Simulation summary

At the LDA on r²SCAN+rVV10 geometries level, the 180-degree domain wall lying in the (100) plane of tetragonal BaTiO$_3$ (at -3% biaxial strain across the polar axis) (remark: not checked against measurements) shows a domain-wall energy of 36.7 mJ/m².
According to CCSD(T)//ωB97X-D3(BJ), the TaCl$_2$Br⁺ + Cl + 2e⁻ channel in electron ionization of gaseous TaCl$_3$Br (remark: not checked against measurements) has a thermodynamic threshold (T = 0 K) of 11.78 eV.
At the rev-vdW-DF2 on r²SCAN+rVV10 geometries level, one Ar atom in amorphous SiOₓ with x = 1.75 (modelled as Si40O70) (at one cell's bottleneck, in a ring of 7 Si and 7 O atoms, centred 1.96 Å from the nearest atom of the undisturbed glass, closest contact Ar to O 2.60 Å) (remark: not checked against measurements; the glass is a bond-switching model) shows a bottleneck energy of the easiest permeation path through the glass, relative to the permeant in vacuum of 1.19 eV and a diffusion barrier (highest point on the lowest-barrier path through the glass, relative to the lowest-energy site) of 1.47 eV.
According to RPBE//rev-vdW-DF2, the reaction Ti(NH3)Cl* → Ti(NH2)Cl* + H* on N/Ti-terminated TiN(100) has an E$_a$ from the adsorbed reactant of 0.65 eV.
At the r²SCAN+rVV10 level, dicarbonyl(cyclopentadienyl)(ethyl)ruthenium adsorbed on bare TiSi$_2$(001) in the C54 phase (1.57 nm² cell) (remark: not checked against measurements; includes a rearrangement of the surface; the adsorbed molecule has a nearly broken bond; the slab has a lower form) shows a molecular adsorption energy, E(surface + molecule) − E(surface) − E(molecule) of -2.82 eV.
According to r²SCAN+rVV10, the reaction [C2H3O2]* + MoOCl4 → Cl* + [C2H3O2]MoOCl3 at a full inhibitor layer of acetic acid (bound by AcOH + OH* → C2H3O2* + H2O; 3.4 per nm²), less one molecule per cell, on amorphous SiO$_2$ with 4.1 OH/nm² (1.45 nm² cell) (remark: not checked against measurements; from a constrained structure, not a true saddle; one patch of a glass that a learned potential made; the slab has a lower form) has a saddle-point energy relative to the isolated reactants of 0.96 eV and a ΔE‡ (from the adsorbed state) of 1.93 eV.
According to r²SCAN with HSE06 band edges, a $\mathrm{Sb_{Ga}}$ center in CuAu-I Ga$_{0.5}$Al$_{0.5}$As (an ordered alloy, in the growth that favours it most, with chemical potentials relative to the elements of 0 eV for Sb and -0.9 eV for Ga) (remark: not checked against measurements) has a formation energy (charge +2, Fermi level at VBM) of -0.09 eV, a formation energy (charge +1, Fermi level at VBM) of 0.64 eV, a formation energy (charge 0, Fermi level at VBM) of 1.80 eV, a formation energy (charge -1, Fermi level at VBM) of 3.74 eV, a formation energy (charge -2, Fermi level at VBM) of 5.89 eV and a formation energy (charge -3, Fermi level at VBM) of 8.33 eV.
According to rev-vdW-DF2, Sc in place of one Al atom 4.9 Å below the Al/Sc-terminated Al3Sc(111) surface has a height h of Sc above the top atoms of the bare surface of -4.85 Å, a deviation of the scandium atom from the regular lattice position of 0.07 Å, a d$_{min}$(Sc–Al) of 2.91 Å, a nearest Sc–Sc distance for the Sc atom of 2.97 Å, a Bader charge on Sc of 1.04 e and a largest atomic displacement in the host lattice of 0.19 Å.
According to rev-vdW-DF2, trimethyl(pyrrolidino)silane adsorbed on bare θ-TaN(0001), ending in Ta (coverage 1.12 per nm², intact) (remark: the surface is metastable, as it has a lower form; at best metastable, as a reacted form is lower in r2SCAN+rVV10) has a shortest bond length between an N atom of the adsorbate and an Ta atom of the surface of 2.49 Å.
At the r²SCAN + Boltzmann transport with a constant relaxation time level, WCoB in Pnma, orthorhombic (r2SCAN structure, axes b < a < c) (remark: this method missed its lab check on Hall coefficients for a constant mean free path) shows a low-field ordinary Hall constant at 295 K for a field applied along the a direction (positive if hole-like) of 6.55 ×10⁻¹⁰ m³/C, a normal Hall coefficient at 295 K (low field along b, negative for n-type conduction) of 9.09 ×10⁻¹⁰ m³/C, a low-field ordinary Hall coefficient R$_H$ at 295 K for B ∥ c of -15.7 ×10⁻¹⁰ m³/C and an orientationally averaged weak-field ordinary Hall coefficient at 295 K of -0.011 ×10⁻¹⁰ m³/C.
At the HSE06 level, monoclinic (P21/c) ZrO2 with La on 6.25% of the cation sites, Al on 6.25% of the cation sites and compensating vacancies on 3.12% of the O sites (stress-free, one quasi-random Zr28La2Al2O62 cell) (remark: not checked against measurements) shows an orientationally averaged ε$_∞$ of 4.38.
At the LAK on r²SCAN geometries level, an O atom (bonded to 1 In, 1 Ga and 1 Zn; 2.99 Å from the defect) at an O vacancy (charge 0; the missing O was bonded to 3 In and 1 Ga; nearest metals In at 1.7 Å, Ga at 1.8 Å, In at 2.4 Å, In at 2.6 Å and Zn at 3.3 Å) in a-InGaZnO$_4$ (low density, 5.53 g/cc) (remark: such values missed their lab check; a learned potential made the glass; the sign means little, as η is near 1) shows a ¹⁷O quadrupole coupling C_Q (eQV_zz/h) of 4.65 MHz.